First-principles data

Within r²SCAN, Nb2MoO8 [P1] is found to have an elastic tensor component C45 of 0.0 GPa, an elastic tensor component C46 of 0.0 GPa and an elastic tensor component C56 of -1.6 GPa.
AgZrVO5 [C2/c] was studied in r2SCAN shifted to the HSE06 gap, where its absorption threshold for vertical transitions at α = 1 μm⁻¹ equals 3.71 eV, its computed absorption edge offset above E_g equals 0.25 eV, its absorption threshold for vertical transitions at α = 10 μm⁻¹ equals 3.81 eV, its α_dir(589 nm) equals 0.00 per μm and its ideal solar conversion efficiency of a 0.5 micron thick PV cell without phonon-assisted absorption equals 0.6 %.
RbKAgBr3 [P2_1/m] was studied in r2SCAN+rVV10, where its magnitude of the K quadrupole coupling constant equals 0.614 MHz, its frequency of the uppermost K NQR line equals 0.326 MHz, its V_zz(Ag) equals -2.54 ×10²¹ V/m² and its EFG asymmetry (Ag) equals 0.11.
Within r2SCAN+rVV10, Cs3Fe2S4 [Pnma] is found to have a number of electrons in occupied 5p states per Cs atom of 6.0, an occupied Cs 5p band centre relative to the VBM of -8.68 eV, a number of electrons in occupied 3d states per Fe atom of 6.3, an occupied Fe 3d band centre relative to the VBM of -3.25 eV, a number of electrons in occupied 3p states per S atom of 5.1 and an occupied S 3p band centre relative to the VBM of -2.38 eV.
Within r²SCAN, AcCuAsH [P3m1] is found to have a V_zz(Ac) of 10.2 ×10²¹ V/m², an EFG asymmetry (Ac) of 0.00, a V_zz(Cu) of -0.89 ×10²¹ V/m², an EFG asymmetry (Cu) of 0.00, a magnitude of the Cu quadrupole coupling constant of 4.73 MHz and a frequency of the uppermost Cu NQR line of 2.36 MHz.
Within r2SCAN+rVV10, PH4Br [P4/nmm] is found to have a m*_DOS (electrons) of 0.75 m₀, an electron effective density of states (Nc) at 300 K of 1.6e+19 cm⁻³, an energy separation to the next conduction band of 0.00 eV, a valence-band hole effective mass of 2.4 m₀, a m*_DOS,h of 4.3 m₀ and a N_V (300 K) of 2.2e+20 cm⁻³.
La2Fe2P2N [C2/m] was studied in r²SCAN, where its V/N equals 17.5 Å3/atom.
C2H7Cl2MnNO2 [C2/c] was studied in r2SCAN+U+rVV10, where its energy above the convex hull equals 44 meV per atom and its calculated density equals 2.02 g/cm^3.
Within r2SCAN+rVV10 shifted to the HSE06 gap, NH4Zn(HPO4)(H2PO4) [P21/c] is found to have a refractive index at 3° from [001] at a wavelength of 589 nm of 1.54, a b-axis refractive index at 589 nm of 1.55 and a principal refractive index at 589 nm (axis close to the bc-plane normal) of 1.57.
Cs2HgZn3F12 [C2/m] was studied in r²SCAN, where its DOS at the Fermi level equals 0.22 per eV per atom.
Within r²SCAN, IrPd2Sb6 [P-31m] is found to have a DOS at the Fermi level of 0.40 per eV per atom.
Within r2SCAN+rVV10, BaPdSe2 [Cmcm] is found to have an elastic tensor component C44 of 12.4 GPa, an elastic tensor component C55 of 16.1 GPa and an elastic tensor component C66 of 27.5 GPa.
C5H4ClIN4O [P2_1/c] was studied in r2SCAN+rVV10, where its number of electrons in occupied 2p states per N atom equals 3.6, its occupied N 2p band centre relative to the VBM equals -4.73 eV, its number of electrons in occupied 5p states per I atom equals 4.8, its occupied I 5p band centre relative to the VBM equals -1.50 eV, its number of electrons in occupied 3p states per Cl atom equals 5.0 and its occupied Cl 3p band centre relative to the VBM equals -3.41 eV.
Rb2NiP2 [Cmcm] was studied in r2SCAN+rVV10, where its energy above the convex hull equals 0.0 meV per atom, its energy of cohesion equals 3.30 eV/atom and its calculated density equals 3.70 g/cm^3.
Ba2InGe2 [P4/mbm] was studied in r²SCAN, where its magnitude of the In quadrupole coupling constant equals 157 MHz, its frequency of the uppermost In NQR line equals 26.2 MHz, its V_zz(Ge) equals -15.5 ×10²¹ V/m², its EFG asymmetry (Ge) equals 0.51, its magnitude of the Ge quadrupole coupling constant equals 73.6 MHz and its frequency of the uppermost Ge NQR line equals 12.0 MHz.
C32H22F2N6NiS4 [P-1] was studied in HSE06, where its computed E_g (direct) equals 2.72 eV and its computed fundamental gap including spin–orbit effects equals 2.68 eV.
Within r²SCAN, LiSr2Ge3 [Fddd] is found to have a number of electrons in occupied 4s states per Ge atom of 1.5, a centroid of the occupied Ge 4s PDOS (E_F = 0) of -8.46 eV, a number of electrons in occupied 4p states per Ge atom of 3.5 and a centroid of the occupied Ge 4p PDOS (E_F = 0) of -2.35 eV.
Within r²SCAN, the 119Sn Mössbauer spectrum of LaIrAuSn2 [P4/nmm] is found to have an average Mössbauer isomer shift (IS) referenced to CaSnO3 or SnO2 of 1.63 mm/s.
Within r²SCAN, W3Al [Pm-3n] is found to have a number of electrons in occupied 5d states per W atom of 5.0, a centroid of the occupied W 5d PDOS (E_F = 0) of -3.01 eV, a number of electrons in occupied 3p states per Al atom of 2.4 and a centroid of the occupied Al 3p PDOS (E_F = 0) of -3.86 eV.
Within r²SCAN, MgAu3In [P2_1/m] is found to have a mean Bader charge on magnesium atoms of 1.63 e, a mean Bader charge on gold atoms of -0.78 e and a mean Bader charge on indium atoms of 0.71 e.
Within r²SCAN, BeB12C2 [R-3m] is found to have a heat of formation of -0.06 eV/atom.
Within r²SCAN, SrIr3Cu2 [P6/mmm] is found to have a bulk modulus B_0 of 170 GPa.
Cu3NbO4 [I-42m] was studied in r²SCAN, where its V_zz(Nb) equals 0.78 ×10²¹ V/m², its EFG asymmetry (Nb) equals 0.00, its magnitude of the Nb quadrupole coupling constant equals 6.05 MHz, its frequency of the uppermost Nb NQR line equals 1.01 MHz, its V_zz(O) equals -1.16 ×10²¹ V/m² and its EFG asymmetry (O) equals 0.04.
C12H14Cl2N2OS [P-1] was studied in r2SCAN+rVV10, where its shear modulus μ equals 5.1 GPa, its Young's modulus equals 13.3 GPa, its Poisson's ratio equals 0.30, its calculated density equals 1.51 g/cm^3, its bulk modulus equals 10.7 GPa and its universal anisotropy index A^U equals 2.7.
C32H16GeI2N8 [P-1] was studied in r2SCAN+rVV10 shifted to the HSE06 gap, where its refractive index at 41° from [001] at a wavelength of 589 nm equals 0.78, its index of refraction at 589 nm along a principal axis tilted 15° from b equals 1.04 and its refractive index n at 26° from [100] (λ = 589 nm) equals 1.79.
Cu2InSn [Pmm2] was studied in r²SCAN, where its DOS at E_F with SOC equals 0.38 per eV per atom.
Within r²SCAN, La2MgPd3Zn4 [P-4m2] is found to have an average atomic basin volume of lanthanum from Bader analysis of 22.7 Å³, an average atomic basin volume of magnesium from Bader analysis of 7.0 Å³, an average atomic basin volume of palladium from Bader analysis of 24.3 Å³ and an average atomic basin volume of zinc from Bader analysis of 18.4 Å³.
PdAs3 [Im-3] was studied in r²SCAN, where its average atomic basin volume of palladium from Bader analysis equals 18.1 Å³ and its average atomic basin volume of arsenic from Bader analysis equals 21.0 Å³.
Zr6PtAs2 [P-62m] was studied in r²SCAN, where its average atomic basin volume of zirconium from Bader analysis equals 17.2 Å³, its average atomic basin volume of platinum from Bader analysis equals 27.2 Å³ and its average atomic basin volume of arsenic from Bader analysis equals 25.8 Å³.
YPt2Al2 [I4/mmm] was studied in r²SCAN, where its computed bandgap equals 0.00 eV.
Within r²SCAN, RaNiIO6 [P312] is found to have a linear pressure coefficient of E_g of 0.1 meV/GPa, a computed band-gap deformation potential dE_g/d ln V of 0.00 eV, a computed rate of change of the minimum vertical gap with the natural logarithm of volume of -0.05 eV, a d ln M/d ln V of 0.42 and a bulk modulus of 92.5 GPa.
Within HSE06, C14H8Br2 [C2/c] is found to have a computed E_g (direct) of 3.61 eV and a computed fundamental gap including spin–orbit effects of 3.56 eV.